LAK on r2SCAN geometries predicts that an H atom (neighbours Ga at 1.55 Å (which has 3 O); nearest O at 2.68 and 2.72 Å) at interstitial H (charge -1; as H on metal; nearest metals Ga at 1.6 Å, Ga at 3.3 Å, Ga at 3.4 Å, Ga at 3.5 Å and Ga at 3.5 Å) in a-GaZnO (Ga:Zn = 2:1) (remark: such values missed their lab check, which had only other elements; a learned potential made the glass; usually not the lowest form at this charge) has a C_Q(²H) of 0.079 MHz and a quadrupolar asymmetry parameter ηQ of 0.02.
r2SCAN+rVV10 predicts that a free-standing (111) film of 5 cation layers cut from polar orthorhombic (Pca21) Hf0.5Zr0.5O2 (polar axis c, Hf and Zr in alternate planes, with 1 × (O²⁻ added on the positive face and O²⁻ taken off on the negative face) per 45 Å² cell) (remark: not checked against measurements) has a ΔE_vac (P+ surface minus P− surface) of 0.28 eV and a ΔIP vs. bare film (bulk VBM reference, mean of both surfaces) of -1.14 eV.
r2SCAN+rVV10 gives a surface Al atom (bonded to 5 O; 1.5 Å below the adsorbate-free surface's top heavy atom) beside intact adsorbed dicobalt hexacarbonyl tert-butylacetylene on bare α-Al2O3(0001) (coverage 0.73 per nm²) (remark: a bond of the surface opens) a length of the shortest aluminum–oxygen bond of 1.80 angstrom and a longest Al–O bond of 1.87 angstrom.
HSE06-D3(BJ)//r2SCAN+rVV10 predicts that the reaction O-AlMe(OiPr)* + N2O → O-Al(OMe)(OiPr)* + N2 (oxidant's insertion; following O-H* + AlMe2(OiPr) → O-AlMe(OiPr)* + CH4; the grafted Al is bonded to one O and one OH of the surface) on α-cristobalite SiO2(101) with a single-silanol surface concentration of 4.9 × 10¹⁴ cm⁻² (cell area 1.63 nm²) (remark: not checked against measurements) has an intrinsic activation energy (adsorbed state to transition state) of 2.07 eV, an ETS relative to the separated reactants of 1.79 eV, a reverse activation energy relative to the adsorbed products of 5.13 eV and an effective activation barrier E_eff (maximum height of any state above any preceding state, desorption included) of 2.07 eV.
r2SCAN predicts that elemental tin (I4_1/amd) (β-tin type, [001] shear on (110), remaining stresses relaxed to zero) (remark: past the first instability in r2SCAN) has a shear component of the Cauchy stress at an imposed shear strain of 10.5% of 2.26 GPa, a shear component of the Cauchy stress at an imposed shear strain of 12.2% of 2.33 GPa, a shear component of the Cauchy stress at an imposed shear strain of 14% of 2.28 GPa and a shear component of the Cauchy stress at an imposed shear strain of 17.5% of 1.80 GPa.
r2SCAN+rVV10 gives the band of the Si-B stretch of BH3 bonded to Si (one mode per cell) at the reacting site after the step B2H6(g) → BH3* + BH3(g) (at two neighbouring top atoms (bare Si and bare Si)) on Si(111) slab with H atoms on the remaining surface sites (1.2 nm² surface cell) (remark: the product may have lower forms) a mean bond length ⟨r⟩ of the stretching bonds of 2.027 angstrom and a bond-projected interatomic force constant in Cartesian coordinates of 6.5 eV/Å².
binary-encounter-Bethe (BEB) theory on G0W0 levels//ωB97X-D3(BJ) gives gaseous SiMe3Et (name: ethyltrimethylsilane) (remark: not checked against measurements) a 12 eV total electron ionisation (EI) cross-section of 0.500 Å², a 15 eV total electron ionisation (EI) cross-section of 2.38 Å², a 20 eV total electron ionisation (EI) cross-section of 7.11 Å², a 30 eV total electron ionisation (EI) cross-section of 13.7 Å², a 50 eV total electron ionisation (EI) cross-section of 18.6 Å² and a 70 eV total electron ionisation (EI) cross-section of 19.4 Å².
r2SCAN+rVV10 + harmonic transition-state theory on rescaled r2SCAN geometries and vibrations predicts that S_i migration in platinum dialuminide (Fm-3m) (S replacing Pt at rest, the Pt atom kicked out, gas reference S2 at 1 bar, dilute, no compounds formed) (remark: not checked against measurements; the lowest interstitial has a host atom off its site, which may take a high barrier to reach; in the undisturbed crystal it would dissolve less, bind to vacancies much more strongly and perhaps move faster; beyond the dilute limit, so only a formal value) has a common logarithm of the permeability coefficient in atoms per metre per second at 100 °C of -1.1, a common logarithm of the permeability coefficient in atoms per metre per second at 400 °C of 7.3 and a common logarithm of the permeability coefficient in atoms per metre per second at 800 °C of 11.2.
r2SCAN gives an O atom (bonded to 1 In, 1 Ga and 1 Zn; 3.13 Å from the defect) at an O vacancy holding one H (charge +1; as H on metal; the missing O was bonded to 1 Ga and 2 Zn; nearest metals Ga at 1.9 Å, Zn at 1.9 Å, Zn at 2.5 Å, Ga at 3.3 Å and Zn at 3.4 Å) in a-In–Ga–Zn–O with cation ratio In:Ga:Zn = 1:1:2 (remark: such values missed their lab check; a learned potential made the glass) a nuclear quadrupole coupling constant C_Q of ¹⁷O of 5.47 MHz and a quadrupolar asymmetry parameter ηQ of 0.61.
r2SCAN with semicore states gives a Zn atom (bonded to 4 O at 1.90 to 2.18 Å) in a-GaZnO (Ga:Zn = 1:1) (pristine structure from quench run 4) (remark: such values missed their lab check; a learned potential made the glass) a C_Q (e²qQ/h) of ⁶⁷Zn of -34.5 MHz.
r2SCAN predicts that the recoil ejection of O from the surface of fluorinated bixbyite In2O3(111) with 3.4 bridging F per nm² (PKA: O, 3 O-In bonds to the surface, depth 0.63 Å below the highest atom, polar angle 50° from the outward normal, random unblocked azimuth, 1.78 nm² cell, 0 K) (remark: not checked against measurements) has a vertical dissociation energy for removing a neutral oxygen atom at fixed geometry of 6.26 eV.
r2SCAN+rVV10 gives an unsupported 6-cation-layer (001) slab cleaved from ferroelectric o-Hf0.5Zr0.5O2 (Pca21) (polar axis c, Hf and Zr in alternate planes, 1×2 cell, with 2 × (OH⁻ added on the positive face and H⁺ added on the negative face), doped with 1 Ta for Hf and 1 N for O per 53 Å² cell, dopants in the middle layers) (remark: not checked against measurements; sensitive to the arrangement of H; the k-mesh can miss a band edge) an ionization energy at the positive polar face of 6.26 eV, an IP on the negative side of the polarization of 5.35 eV, an EA of the positively polarized surface of 2.69 eV, an electron affinity of the negative polar surface of 1.78 eV and a calculated VBM–CBM gap (counting any surface states) of 3.57 eV.
r2SCAN gives an O atom (bonded to 3 Ga; 3.61 Å from the defect) at interstitial H (charge -1; as a hydroxyl; nearest metals Ga at 2.4 Å, Ga at 2.5 Å, Ga at 2.7 Å, Ga at 3.3 Å and Ga at 3.3 Å) in amorphous Ga2O3 (remark: not checked against measurements; a learned potential made the glass; metals trap two of the electrons; includes a lasting rearrangement of the glass; without the cell's charged background, about 0.2 eV higher per unit of positive charge; with the core hole its sign may differ) an initial-state chemical shift of the O 1s binding energy from its mean in the defect-free film of 0.14 eV and a defect-induced initial-state shift in the O 1s binding energy of the same atom of 0.07 eV.
RPBE//rev-vdW-DF2 predicts that SiF4* → SiF3* + F* on a RuSi(110) slab (CsCl type, Ru/Si-terminated) with a preadsorbed Cl coverage of 3.1 nm⁻² (supercell area of 0.97 nm²) (remark: not checked against measurements) has an energy of reaction with all species adsorbed separately of -0.01 eV.
LAK on r2SCAN geometries predicts that CdSe:Br (wurtzite, P63mc) with Br_Se on 6.25% of the Se sublattice, 1.1×10²¹ cm⁻³ (periodically repeated neutral impurity, at the pure host's r2SCAN+rVV10 lattice constants, SOC not included) (remark: not checked against measurements) has a height of the Fermi level above the conduction band bottom in the undoped crystal with the same free-electron density and a uniform neutralising background of 1.422 eV.
r2SCAN predicts that diffusion of the Si self-interstitial along the coincidence interface of C54 TiSi2(001) with N-terminated TiN(111) (7 surface cells matched to 19, twisted by 4.2°, TiN under -3.1% and -3.6% strain, shortest axis taken as a and longest as c) (remark: this method missed its lab check; an idealized interface) has a segregation energy relative to the same defect in bulk TiSi2 (negative = favourable) of -2.02 eV.
r2SCAN+rVV10//rev-vdW-DF2 predicts that the reaction H2* + Cl* → HCl* + H* on Si-terminated IrSi(011) (axes b < a < c) precovered with 8.9 Cl per nm² (1.57 nm² cell) (remark: the same calculation in rev-vdW-DF2 missed its lab check on clean surfaces' barriers; it binds differently on the clean surface) has a ΔEa,app (covered − clean), with gas-phase reference states of 0.71 eV.
RPBE ΔSCF on r2SCAN+rVV10 geometries gives a Cl atom (in Cl4W; bonded to W, and to Co of the surface; one of 2 alike) of reacted WCl6 (split into Cl4W (on Co) and 2 × Cl (on Co)) on adsorbate-free Co(0001) (adsorbate coverage of 1.19 per nm²) (remark: its lab check passed, but had no case like this; other products may be lower) a binding energy of the Cl 2p3/2 photoemission line (zero at the Fermi level, calibrated using one measured line) of 198.58 eV.
r2SCAN+rVV10 gives Co-site Mg at the Si-terminated CoSi2(111)–BLG coincidence interface (lowest-energy site, 1 solute per 1.10 nm² of interface area, 3:7 surface unit-cell matching, 10.9° relative rotation, graphene strains 0.1% and 0.1%) (remark: an idealized interface, with no sites tried inside the graphene) a shortest Mg–C interatomic distance involving the solute of 2.40 angstrom, a shortest Mg–Si interatomic distance involving the solute of 2.62 angstrom, a shortest Mg–Co interatomic distance involving the solute of 2.82 angstrom, a Bader charge on the Mg solute atom of 1.63 e and a Mg solute Voronoi volume of 17.2 Å^3.
harmonic transition-state theory on RPBE//rev-vdW-DF2 gives the loss of one F atom from adsorbed SiHF3 to the Rh(100) surface, leaving SiHF2* and F* (remark: it probably has a faster way to split; DFT didn't follow the whole path) a log10 of the reverse rate coefficient in s⁻¹ per surface site at 300 °C, for unit coverages of the reacting species of 9.3 and a common logarithm of the reaction probability per molecule striking the surface from the gas at 300 °C of -13.8.
RPBE gives Nb on Ti's site in rock-salt TiC (Fm-3m) (remark: not checked against measurements) a defect relaxation volume of 2.3 Å^3, a dE_f/dε for biaxial strain in the (001) plane, tension positive of -52 meV/% and a formation energy change per unit tensile strain under [100] uniaxial stress of -21 meV/%.
harmonic transition-state theory on rev-vdW-DF2 gives the dissociation of adsorbed SiI3N(CH3)2 into adsorbed SiI2N(CH3)2 and I on the Si/Ti-terminated Ti5Si3(0001) surface (remark: this method missed its lab check on barriers; the program warned about an electronic state; it probably has a faster way to split; the saddle is mainly another motion than the bond's breaking) a 200 °C forward rate constant, log10(k/s⁻¹) of 12.0, a 300 °C forward rate constant, log10(k/s⁻¹) of 12.1, a 400 °C forward rate constant, log10(k/s⁻¹) of 12.1, a log10 of the reverse rate coefficient in s⁻¹ per surface site at 300 °C, for unit coverages of the reacting species of -22.1 and a common logarithm of the reaction probability per molecule striking the surface from the gas at 300 °C of 0.0.
HISS gives an O vacancy near the SiO2/Si(001) interface (model 3) (5.7 Å into the amorphous SiO2 from interface 1, total charge 0, reaction: Si-Si + NH3 → Si-NH2 + H-Si) (remark: one path at one site in one model; an end point may not be fully relaxed; may include a change elsewhere in the stack; not checked against measurements) an EIS − E(site⁰) − E(NH3, gas) of -0.20 eV, an energy at the top of the minimum-energy path relative to the unreacted neutral site and isolated NH3 of 0.60 eV and an energy of the reaction-path end point relative to the neutral site and NH3 at infinite separation of -1.83 eV.
collision-limit rate theory on PBE0-D3(BJ)//ωB97X-D3(BJ) gives the vapor-phase protonolysis of Rh(acac)(cod) with H2O2, yielding Rh(OOH)(cod) + 4-hydroxypent-3-en-2-one (Hacac: acetylacetone (enol), acac: acetylacetonate, cod: 1,5-cyclooctadiene) (remark: the same calculation in ωB97M-V missed its lab check on rates; no saddle was found, and the real rate may be far lower; a second search found a slower path, over a saddle) a decadic logarithm of an upper limit on the reaction rate constant in cm³ per molecule per second at 100 °C in the high-pressure limit of -20.8, a decadic logarithm of an upper limit on the reaction rate constant in cm³ per molecule per second at 200 °C in the high-pressure limit of -18.0, a decadic logarithm of an upper limit on the reaction rate constant in cm³ per molecule per second at 300 °C in the high-pressure limit of -16.2 and a decadic logarithm of an upper limit on the reaction rate constant in cm³ per molecule per second at 400 °C in the high-pressure limit of -14.9.
rev-vdW-DF2 gives solid Fe(C5H4Br)(C5H5) (C5H4Br has SMILES Brc1ccc[cH-]1) (molecular crystal, space group P21/c, 8 formula units per primitive cell) an average Fe-C bond distance of 2.033 angstrom, a minimum intermolecular C–H distance of 2.70 angstrom, a minimum intermolecular Br–H distance of 2.85 angstrom, a shortest intermolecular H···H distance of 2.35 angstrom and a minimum intermolecular Fe–C distance of 4.24 angstrom.
binary-encounter-Bethe (BEB) theory on G0W0 levels//ωB97X-D3(BJ) gives gaseous As(SiH3)3 (name: tris(silyl)arsine) (remark: this method missed its lab check) a peak electron-impact total ionization cross section (TICS) of 18.6 Å².
HISS gives W on Zn's site with added H near the interface of amorphous Al2O3 on amorphous InGaZn4O7 (6.9 Å into the amorphous InGaZn4O7 from interface 1) (remark: one site in one model; the glass itself may hold the carrier; not checked against measurements) a (+5/+4) charge transition level above the a-InGaZn4O7 VBM of 2.75 eV.
rev-vdW-DF2 gives the band of the skeletal bend at Mo bonded to five F and three Ru (mixed with the skeletal bend at Ru bonded to F and 9 Ru; one mode per cell) at the reacting site after the step MoF6 → MoF5* + F* on bare Ru(0001) (1.0 nm² cell) (remark: not checked against measurements; the product may have lower forms) an IR intensity per cell with the field normal to the surface of 0.0 km/mol.
TASK gives substitutional Ga on the Si site near the interface of SiO2 on the polar faces of GaN (1.3 Å into amorphous SiO2 from interface 2 (N face, (000-1), of GaN), site bonded to 1 N + 3 O) (remark: one site in one model; involves a charge at which the stack's own anions bond to each other; the same calculation in HSE06 missed its lab check) an effective correlation energy U for defect charge q = 0 of -1.17 eV.
ωB97M(2) with measured sublimation enthalpies predicts that the reaction NiCl2(g) + 1/2 N2H4(g) → Ni(s) + 1/2 N2(g) + 2 HCl(g) (remark: the same calculation in ωB97M-V missed its lab check) has an enthalpy change of the reaction at 298 K of -1.51 eV.
r2SCAN+rVV10//rev-vdW-DF2 predicts that the reaction Mo(N(CH3)2)4* → Mo(CH3NCH2)(N(CH3)2)3* + H* on Si-terminated Mo5Si3(110) (remark: the same calculation in rev-vdW-DF2 missed its lab check) has a forward activation barrier from the adsorbed reactant of 1.07 eV and an ETS relative to the gas-phase reactant of -1.65 eV.
r2SCAN with HSE06 band edges gives interstitial N (N_i) in ordered Mg0.5Zn0.5O (Pmc2_1) (atomically ordered alloy) (remark: a lower state may be missing; the host's gap may be too narrow) an ε(+/0) − Ev of 2.36 eV, a donor ionization energy (+/0) of 1.51 eV, an acceptor ionization energy (0/-) of 3.50 eV and an Ec − ε(0/-) of 0.37 eV.